First-principles data

compound & case & theory & remark & out-of-plane IR intensity per cell [km/mol] \\
\hline
hydroxylated m-ZrO2(-111) with 4.5 bridging OH/nm² & band of the bend of OH bonded to two Zr (the lower in wavenumber of 2 such; 3 modes per cell), 1.3 nm² supercell & r²SCAN+rVV10 & not checked against measurements & 110 \\